First-principles data

- gas-phase ion-pair formation e⁻ + InMe2(acac) → InMe(acac)⁺ + CH3⁻ + e⁻, acac: acetylacetonato: PBE0-D3(BJ)//ωB97X-D3(BJ) (remark: not checked against measurements) thermochemical threshold at 0 K 8.55 eV
- process CFI(g) + e⁻ → CI(g) + F⁺(g) + 2e⁻: ωB97M-V//ωB97X-D3(BJ) thermochemical threshold at 0 K 22.47 eV
- gas-phase dipolar dissociation e⁻ + Ir(C<sub>2</sub>H<sub>4</sub>) → C<sub>2</sub>H<sub>4</sub>⁺ + Ir⁻ + e⁻: r²SCAN-D4//ωB97X-D3(BJ) (remark: not checked against measurements) thermochemical threshold at 0 K 10.79 eV
- gas-phase dissociative ionization e⁻ + GaCl(NMe2) → GaCl⁺ + NMe2 + 2 e⁻: ωB97M-V//ωB97X-D3(BJ) (remark: not checked against measurements) thermochemical threshold at 0 K 10.66 eV
- the gas-phase dissociative electron attachment e⁻ + SrI → Sr + I⁻: CCSD(T)//ωB97X-D3(BJ) (remark: not checked against measurements; the neutral has a lower form) thermochemical threshold at 0 K -0.18 eV
- electron ionization of gaseous NiBr with loss of a neutral bromine atom to leave Ni⁺ + 2e⁻: CCSD(T)//ωB97X-D3(BJ) (remark: not checked against measurements; includes a large, rough spin-orbit shift) thermochemical threshold at 0 K 10.97 eV
- electron-attachment-induced cleavage of vapor-phase NbBr<sub>2</sub> into neutral NbBr and the atomic bromine anion: CCSD(T)//ωB97X-D3(BJ) (remark: not checked against measurements) thermochemical threshold at 0 K 1.18 eV
- ion-pair process e⁻ + RuF3(NH2) → [RuF3]⁻ + [NH2]⁺ + e⁻ (gas phase): r²SCAN-D4//ωB97X-D3(BJ) (remark: not checked against measurements; a ground state's spin is unsure) thermochemical threshold at 0 K 11.16 eV
- electron-attachment-induced cleavage of vapor-phase C<sub>2</sub>F<sub>3</sub>Br into neutral CFBrCF and the atomic fluorine anion, parent molecule: bromotrifluoroethylene: ωB97M-V//ωB97X-D3(BJ) (remark: not checked against measurements) thermochemical threshold at 0 K 2.13 eV
- the gas-phase dissociative electron attachment e⁻ + CCl2I → CCl2⁻ + I: r²SCAN-D4//ωB97X-D3(BJ) (remark: not checked against measurements) thermochemical threshold at 0 K 0.05 eV
- electron-attachment-induced cleavage of vapor-phase AuBr<sub>2</sub> into neutral AuBr and the atomic bromine anion: CCSD(T)//ωB97X-D3(BJ) (remark: not checked against measurements; includes a large, rough spin-orbit shift) thermochemical threshold at 0 K -1.22 eV
- CBr<sub>2</sub>⁺ + O + 2e⁻ channel in electron ionization of gaseous COBr<sub>2</sub>: B2GP-PLYP-D3(BJ)//ωB97X-D3(BJ) (remark: not checked against measurements) thermochemical threshold at 0 K 15.93 eV
- gas-phase dissociative electron attachment e⁻ + Sn(OH)(acac) → Sn(acac) + OH⁻, acac: acetylacetonato: B2GP-PLYP-D3(BJ)//ωB97X-D3(BJ) (remark: not checked against measurements) thermochemical threshold at 0 K 2.32 eV
- the gas-phase dissociative ionization e⁻ + MoO2(acac)2 → MoO(acac)2⁺ + O + 2 e⁻, acac: acetylacetonato: B2GP-PLYP-D3(BJ)//ωB97X-D3(BJ) (remark: not checked against measurements) thermochemical threshold at 0 K 11.13 eV
- ionizing electron–CoBr(CO)<sub>2</sub> collision producing CoBr(CO) + CO⁺ + 2e in the gas phase: B2GP-PLYP-D3(BJ)//ωB97X-D3(BJ) (remark: not checked against measurements) thermochemical threshold at 0 K 14.97 eV
- gas-phase dissociative electron attachment e⁻ + SiF(NMe2) → SiF + NMe2⁻: B2GP-PLYP-D3(BJ)//ωB97X-D3(BJ) (remark: not checked against measurements) thermochemical threshold at 0 K 3.71 eV